{"compound": "Co₂CsS₂", "space_group": "I4/mmm", "system": "(100) face, 7.4 Å thick film", "method": "PET-OMat-S (machine-learned potential)", "γ_surf [J m⁻²]": 0.29}